First-principles data

formula, symmetry, case, theory, result, lab value
LiAgAl2Se4, I-4, -, r²SCAN, mass per unit volume 4.21 g/cc; E_hull (compound itself excluded from the hull) -2 meV atom⁻¹; cohesive energy 3.72 eV per atom, -
EuGe, P4/mmm, -, GGA-PBE, mass per unit volume 7.49 g/cc; E_hull (compound itself excluded from the hull) 149 meV atom⁻¹; cohesive energy 3.42 eV per atom; DOS(EF) 0.75 per eV per atom, -
CoO(OH), Pmn21, -, r2SCAN+U, mass per unit volume 5.58 g/cc; E_hull (compound itself excluded from the hull) 19 meV atom⁻¹, "CoO(OH) (NaHF2 type, R-3m): density 4.92 g/cm³ (X-ray density, X-ray powder diffraction)"
Er5Mg3, Im-3m, no spin, GGA-PBE, mass per unit volume 6.82 g/cc; DOS(EF) 1.57 per eV per atom, -
Ba2Cd2As2Se, R-3m, -, GGA-PBE, mass per unit volume 5.64 g/cc; E_hull (compound itself excluded from the hull) 3 meV atom⁻¹; cohesive energy 3.04 eV per atom, -
HgCr2O4 (mercury chromite), Fd-3m, -, r2SCAN+U, mass per unit volume 7.44 g/cc; E_hull (compound itself excluded from the hull) 9 meV atom⁻¹, density 7.54 g/cm³ (cubic F)
NaFeSe2, I-42d, -, r²SCAN, mass per unit volume 3.71 g/cc; E_hull (compound itself excluded from the hull) 22 meV atom⁻¹; cohesive energy 3.47 eV per atom, -
Ca2FeAlPO3, P4/nmm, -, r²SCAN, mass per unit volume 3.93 g/cc; E_hull (compound itself excluded from the hull) -17 meV atom⁻¹; cohesive energy 5.56 eV per atom; DOS(EF) 0.02 per eV per atom, -
Be4BO4N, Cmc2_1, -, GGA-PBE, mass per unit volume 3.06 g/cc; cohesive energy 6.26 eV per atom, -
Ga4SiS4, I-4, -, r²SCAN, mass per unit volume 3.65 g/cc; E_hull (compound itself excluded from the hull) 43 meV atom⁻¹; cohesive energy 3.74 eV per atom, -
K2CdO2, Pbcn, -, GGA-PBE, mass per unit volume 3.71 g/cc; E_hull (compound itself excluded from the hull) -32 meV atom⁻¹; cohesive energy 2.89 eV per atom, -
Hf3Zr2BSb3, P6_3/mcm, -, r2SCAN+rVV10, mass per unit volume 10.37 g/cc; E_hull (compound itself excluded from the hull) 0 meV atom⁻¹; cohesive energy 5.99 eV per atom; DOS(EF) 0.29 per eV per atom, -